at 532 nm, r2SCAN carried to HSE06's gap by Miller's rule run on PON [Pna21], wavelength: 532 finished: max. d_eff (phase-matched, λ = 532 nm) = 1.99 pm/V, phase-matched figure of merit d_eff²/n³ at 532 nm = 0.74 pm²/V², powder d_eff (λ = 532 nm) = 2.22 pm/V, co-polarized second-harmonic d coefficient at 532 nm along the optimal direction = 3.83 pm/V